| Formula | Symmetry | Case | Method | Remark | Result |
|---|---|---|---|---|---|
| W₃TaSi₈ | P4/mmm, No. 123 | (100) slab | r2SCAN | on the TaWSi4 side of (100), O next to Ta, H to Si and Ta | E_a(H₂O* dissociation, r2SCAN) 0.62 eV; TS energy for H₂O bond scission calculated with the r2SCAN meta-GGA -0.3 eV; r2SCAN dissociative adsorption energy of H₂O (adjacent fragments) -1.91 eV |
| Ga₄Cu₃Se₈ | P4̄, No. 81 | (101) slab | r2SCAN | on the Se side of (101), O next to Ga, H to Se | E_a(H₂O* dissociation, r2SCAN) 0.62 eV; TS energy for H₂O bond scission calculated with the r2SCAN meta-GGA -0.47 eV; r2SCAN dissociative adsorption energy of H₂O (adjacent fragments) -0.48 eV |
| Sn₆As₄OS | Cm, No. 8 | (001) slab | r2SCAN | on the As side of (001), O next to Sn, H to O | E_a(H₂O* dissociation, r2SCAN) 0.16 eV; TS energy for H₂O bond scission calculated with the r2SCAN meta-GGA -0.1 eV; r2SCAN dissociative adsorption energy of H₂O (adjacent fragments) -0.18 eV |
| Hf12Re5Os4Au5 | P4/mmm | (001) surface | r2SCAN | on the second side of (001), next to Au | E_a(H₂O* dissociation, r2SCAN) 1.22 eV; H₂O dissociation barrier starting from the gas-phase molecule at the r2SCAN level 0.93 eV; r2SCAN dissociative adsorption energy of H₂O (adjacent fragments) 0.32 eV; TS energy for H₂O bond scission calculated with the r2SCAN meta-GGA 0.93 eV |
| Ir5PtBeZnAl4 | Imm2 | (010) surface | r2SCAN | on the IrPtBeZn side of (010), nearest to Be and Ir | E_a(H₂O* dissociation, r2SCAN) 0.39 eV; TS energy for H₂O bond scission calculated with the r2SCAN meta-GGA -0.12 eV; r2SCAN dissociative adsorption energy of H₂O (adjacent fragments) -1.60 eV |
| Ir₇Ni | Fm3̄m, No. 225 | (111) slab | r2SCAN | on the NiIr3 side of (111), next to Ir | E_a(H₂O* dissociation, r2SCAN) 0.78 eV; H₂O dissociation barrier starting from the gas-phase molecule at the r2SCAN level 0.32 eV; r2SCAN dissociative adsorption energy of H₂O (adjacent fragments) -0.25 eV; TS energy for H₂O bond scission calculated with the r2SCAN meta-GGA 0.32 eV |
| PtIrRh | Pmmn, No. 59 | (013) slab | r2SCAN | on (013), O next to Rh, H to Pt | E_a(H₂O* dissociation, r2SCAN) 0.89 eV; H₂O dissociation barrier starting from the gas-phase molecule at the r2SCAN level 0.28 eV; r2SCAN dissociative adsorption energy of H₂O (adjacent fragments) -0.47 eV; TS energy for H₂O bond scission calculated with the r2SCAN meta-GGA 0.28 eV |
| Cd₄Pt | Im3̄m, No. 229 | (211) slab | r2SCAN | on (211), O next to Cd, H to Pt | E_a(H₂O* dissociation, r2SCAN) 0.41 eV; TS energy for H₂O bond scission calculated with the r2SCAN meta-GGA -0.02 eV; r2SCAN dissociative adsorption energy of H₂O (adjacent fragments) -0.76 eV |